Simulation summary

| formula | system | theory | remark | result |
|---|---|---|---|---|
| formation of Zr(N(CH3)2)Cl3 and SiH3Cl from ZrCl4 and SiH3N(CH3)2 by gas-phase ligand exchange | - | PBE0-D3(BJ)//ωB97X-D3(BJ) | not checked against measurements | reaction enthalpy at 298 K 15.9 kJ/mol |
| gas-phase reaction Pt(MeCp)(CH3)3 → Pt(MeCp)(CH2)(CH3) + CH4 | - | optB88-vdW//PBE0-D3(BJ) | not checked against measurements | reaction enthalpy at 298 K 73.2 kJ/mol |
| the gas-phase reaction Ti(OtBu)4 → Ti(OH)(OtBu)3 + Me2C=CH2 | - | ωB97M-V//PBE0-D3(BJ) | not checked against measurements | reaction enthalpy at 298 K 76.8 kJ/mol; Gibbs energy of reaction at 298 K and 1 bar 19 kJ/mol; Gibbs energy of reaction at 500 K and 1 bar -23 kJ/mol; Gibbs energy of reaction at 700 K and 1 bar -66 kJ/mol |
| the gas-phase reaction Si(CH3)3(OCH3) + Si(NH2)4 → Si(CH3)3(NHSi(NH2)3) + CH3OH | second reactant: a molecular model of an amino group; surface modeled: silicon nitride | r2SCAN-D4//ωB97X-D3(BJ) | not checked against measurements | reaction enthalpy at 298 K 38.5 kJ/mol |
| the gas-phase reaction CH3CHCHCCH → CH3CCCCH + H2 | - | RPBE//PBE0-D3(BJ) | not checked against measurements | reaction enthalpy at 298 K 135.8 kJ/mol |
| gas-phase reaction CH3CHCHN(CH3)CH3 → HN(CH3)2 + CH3CCH | - | r2SCAN-D4//PBE0-D3(BJ) | not checked against measurements | reaction enthalpy at 298 K 158.3 kJ/mol |
| gas-phase reaction SiI3CH2CHCH2 → SiI2CHCHCH2 + HI | - | PBE0-D3(BJ) | not checked against measurements | reaction enthalpy at 298 K 284.6 kJ/mol; reaction entropy at 298 K and 1 bar 153 J/(mol K) |
| the gas-phase reaction Sb(OEt)3 + H2O → Sb(OH)(OEt)2 + EtOH | - | PBE0-D3(BJ) | not checked against measurements | reaction enthalpy at 298 K 1.3 kJ/mol; reaction entropy at 298 K and 1 bar 25 J/(mol K) |
| gas-phase reaction MoOCl4 + Si(OH)(OSiH3)3 → MoO(OH)Cl3 + SiCl(OSiH3)3 | second reactant: a molecular model of a lone silanol; surface modeled: silica | PBE0-D3(BJ)//ωB97X-D3(BJ) | not checked against measurements | reaction enthalpy at 298 K 16.3 kJ/mol |
| gas-phase reaction B(OMe)3 + HF → BF(OMe)2 + MeOH | - | ωB97M(2)//PBE0-D3(BJ) | not checked against measurements | reaction enthalpy at 298 K -10.0 kJ/mol |
| insertion reaction ZrCl4 + SiH2 → Zr(SiH2Cl)Cl3 in the gas phase | - | ωB97M-V//ωB97X-D3(BJ) | this method missed its lab check on transition metals' reaction enthalpies; the bond is only partly broken in the product | reaction enthalpy at 298 K -126.0 kJ/mol; Gibbs energy of reaction at 100 °C and 1 bar -72.9 kJ/mol; Gibbs energy of reaction at 200 °C and 1 bar -58.2 kJ/mol; Gibbs energy of reaction at 300 °C and 1 bar -43.7 kJ/mol; Gibbs energy of reaction at 400 °C and 1 bar -29.3 kJ/mol |
| the gas-phase reaction SiCl(CH3)3 + Si(OSiH3)3 → Si(CH3)3 + SiCl(OSiH3)3 | second reactant: a molecular model of an E′ centre, which is a threefold Si with an unpaired electron; surface modeled: silica | CCSD(T)//ωB97X-D3(BJ) | not checked against measurements | reaction enthalpy at 298 K -7.8 kJ/mol |
| gas-phase reaction InMe2Et → InHMe2 + C2H4 | - | PBE0-D3(BJ) | not checked against measurements | reaction enthalpy at 298 K 110.9 kJ/mol; reaction entropy at 298 K and 1 bar 128 J/(mol K) |
| the gas-phase ligand exchange NbF5 + Al(C2H5)3 → Nb(C2H5)F4 + Al(C2H5)2F | - | PBE0-D3(BJ)//ωB97X-D3(BJ) | not checked against measurements | reaction enthalpy at 298 K -51.8 kJ/mol |
| gas-phase reaction HiPr-amd → CH3CH(CH3)NHC(CH3)NH + CH3CHCH2 | HiPr-amd: N,N'-diisopropylacetamidine | rev-vdW-DF2//PBE0-D3(BJ) | not checked against measurements | reaction enthalpy at 298 K 72.9 kJ/mol |
| gas-phase reaction PdCp2 + H2O → PdCp(OH) + CpH | - | r2SCAN-D4//PBE0-D3(BJ) | not checked against measurements; a ground state's spin is unsure | reaction enthalpy at 298 K 119.7 kJ/mol |
| gas-phase reaction cyclo[C(CH2CH3)(SiH3)CHCHCHCH] → cyclo[C(CHCH3)CHCHCHCH] + SiH4 | - | ωB97M(2)//PBE0-D3(BJ) | not checked against measurements | reaction enthalpy at 298 K 102.2 kJ/mol |
| gas-phase reaction La(NEt2)3 + H2O → La(NEt2)2(OH) + HNEt2 | - | ωB97M-V//PBE0-D3(BJ) | not checked against measurements | reaction enthalpy at 298 K -72.4 kJ/mol; Gibbs energy of reaction at 298 K and 1 bar -87 kJ/mol; Gibbs energy of reaction at 500 K and 1 bar -99 kJ/mol; Gibbs energy of reaction at 700 K and 1 bar -112 kJ/mol |
| gas-phase reaction AlF3 + HCOOH → Al(HCOO)F2 + HF | - | r2SCAN-D4//ωB97X-D3(BJ) | - | reaction enthalpy at 298 K -36.7 kJ/mol |
| the gas-phase silylation TaCl5 + SiH2Cl2 → Ta(SiHCl2)Cl4 + HCl | - | ωB97M-V//ωB97X-D3(BJ) | not checked against measurements | reaction enthalpy at 298 K 112.4 kJ/mol; Gibbs energy of reaction at 100 °C and 1 bar 116.6 kJ/mol; Gibbs energy of reaction at 200 °C and 1 bar 117.9 kJ/mol; Gibbs energy of reaction at 300 °C and 1 bar 119.1 kJ/mol; Gibbs energy of reaction at 400 °C and 1 bar 120.3 kJ/mol |
| the gas-phase reaction Ru(C2H5)Cp(CO) + SiF(OH)(OSiH3)2 → RuH(OSiF(OSiH3)2)(C2H5)Cp(CO) | second reactant: a molecular model of a silanol beside a fluoride; surface modeled: silica | PBE0-D3(BJ)//ωB97X-D3(BJ) | not checked against measurements; a species has a lower, rearranged form | reaction enthalpy at 298 K 22.0 kJ/mol |
| metathesis reaction ZrF4 + Al(CH3)3 → Zr(CH3)F3 + Al(CH3)2F in the gas phase | - | PBE0-D3(BJ)//ωB97X-D3(BJ) | not checked against measurements | reaction enthalpy at 298 K 17.7 kJ/mol |
| gas-phase reaction RuH2(PF3)4 → RuH2(PF3)3 + PF3 | - | r2SCAN-D4//PBE0-D3(BJ) | the same calculation in ωB97M-V missed its lab check | reaction enthalpy at 298 K 192.8 kJ/mol |
| gas-phase reaction TeH(SH) → Te + H2S | - | r2SCAN-D4//PBE0-D3(BJ) | not checked against measurements; spin-orbit coupling is treated only roughly | reaction enthalpy at 298 K 112.6 kJ/mol |
| gas-phase reaction GeMe4 + HF → GeMe3F + CH4 | - | ωB97M-V//PBE0-D3(BJ) | - | reaction enthalpy at 298 K -98.3 kJ/mol; Gibbs energy of reaction at 298 K and 1 bar -101 kJ/mol; Gibbs energy of reaction at 500 K and 1 bar -102 kJ/mol; Gibbs energy of reaction at 700 K and 1 bar -102 kJ/mol |
| gas-phase reaction Ru(iPr-amd)2 + H2O → Ru(OH)(iPr-amd) + HiPr-amd | iPr-amd: N,N'-diisopropylacetamidinato | ωB97M-V//PBE0-D3(BJ) | not checked against measurements | reaction enthalpy at 298 K 115.6 kJ/mol; Gibbs energy of reaction at 298 K and 1 bar 90 kJ/mol; Gibbs energy of reaction at 500 K and 1 bar 74 kJ/mol; Gibbs energy of reaction at 700 K and 1 bar 58 kJ/mol |
| gas-phase reaction Sr(OEt)2 → SrH(OEt) + MeCHO | - | PBE0-D3(BJ) | not checked against measurements | reaction enthalpy at 298 K 226.3 kJ/mol; reaction entropy at 298 K and 1 bar 165 J/(mol K) |
| homogeneous gas reaction MoO2I2 + H2O → MoO(OH)2I2 (addition route) | - | PW6B95-D3(BJ)//ωB97X-D3(BJ) | not checked against measurements | reaction enthalpy at 298 K 2.7 kJ/mol |
| gas-phase reaction Rh(MeCp)(CO)2 + H2 → RhH(CO)2 + MeCpH | - | r2SCAN-D4//PBE0-D3(BJ) | not checked against measurements | reaction enthalpy at 298 K 184.1 kJ/mol |
| gas-phase reaction HfH4 + HF → HfH3F + H2 | - | ωB97M(2)//PBE0-D3(BJ) | - | reaction enthalpy at 298 K -248.8 kJ/mol |
| gas-phase reaction Ir(EtCp)(chd) → Ir(CH3)(chd) + cyclo[C(CH2)CHCHCHCH] | chd: 1,3-cyclohexadiene | PBE0-D3(BJ) | not checked against measurements | reaction enthalpy at 298 K 349.8 kJ/mol; reaction entropy at 298 K and 1 bar 203 J/(mol K) |
| the gas-phase ligand exchange WCl6 + SiH3N(CH3)2 → W(N(CH3)2)Cl5 + SiH3Cl | - | CCSD(T)//ωB97X-D3(BJ) | not checked against measurements | reaction enthalpy at 298 K -97.3 kJ/mol |